{"formula": "gaseous Cr(C14H17)2 (C14H17 has SMILES Cc1cc2c(C)c(C)c(C)c(C)c2[cH-]1)", "case": "from the crystal with space group C2/c, 2 formula units per primitive cell", "xc": "r2SCAN on an unrelaxed geometry taken from a crystal", "energy of the S = 2 state relative to the S = 1 state [kJ/mol]": 47, "energy of the S = 0 state relative to the S = 1 state [kJ/mol]": 103}